Simulation summary

According to r²SCAN, NaTlS (Pnma) has a bulk modulus of 31 GPa.
At the r²SCAN+U level, P2-NaCoO<sub>2</sub> (P6<sub>3</sub>/mmc, no. 194) shows a bulk modulus of 158 GPa.
According to r²SCAN+U, MgNi<sub>3</sub>O<sub>7</sub> (R-3, no. 148) has a bulk modulus of 114 GPa.
At the r²SCAN+U level, BaCu2O4 (P4/mnc) shows a bulk modulus of 63 GPa.
According to r²SCAN, Nb5Ni2B5 (Cmcm) has a bulk modulus of 268 GPa.
At the r²SCAN+rVV10 level, MoOs3Al2 (P-3m1) shows a bulk modulus of 291 GPa.
According to r²SCAN, SnGe<sub>3</sub>O<sub>8</sub> (Cmmm, no. 65) has a bulk modulus of 237 GPa.
At the r²SCAN+rVV10 level, Ba<sub>2</sub>InVO<sub>6</sub> (P4mm, no. 99) shows a bulk modulus of 138 GPa.
According to r²SCAN, La3Cu2O6 (I4/mmm) has a bulk modulus of 140 GPa.
According to r²SCAN+U, Mo<sub>2</sub>P<sub>2</sub>O<sub>11</sub> (Cm, no. 8) has a bulk modulus of 69 GPa.
At the r²SCAN+U level, CuScO<sub>3</sub> (Pnma, no. 62) shows a bulk modulus of 196 GPa.
According to r²SCAN, La<sub>2</sub>Cu<sub>2</sub>In (P4/mbm, no. 127) has a bulk modulus of 62 GPa.
At the r²SCAN level, Sc<sub>2</sub>Si<sub>4</sub>O<sub>11</sub> (P-1, no. 2) shows a bulk modulus of 124 GPa.
According to r²SCAN, Ta4ReRu (Cmmm) has a bulk modulus of 260 GPa.
According to r²SCAN, Y<sub>2</sub>TiNb<sub>3</sub>N<sub>8</sub> (Cm, no. 8) has a bulk modulus of 237 GPa.
At the r²SCAN level, AgCd<sub>3</sub> (Pm-3m, no. 221) shows a bulk modulus of 68 GPa.